Calculated properties

- metallic silver [No. 63]: r²SCAN, harmonic lowest optical phonon at Γ (negative if imaginary) by r2SCAN -39 cm⁻¹, highest phonon at Γ without the LO shift by r2SCAN 175 cm⁻¹, lowest phonon among the waves that double the cell (negative if imaginary) by r2SCAN -39 cm⁻¹, most imaginary phonon (negative, or 0 if there is none) by r2SCAN -39 cm⁻¹, top of the phonon spectrum by r2SCAN 175 cm⁻¹
- NaSrVSiO6 [No. 216]: DFT (r2SCAN) formation energy -2.70 eV/atom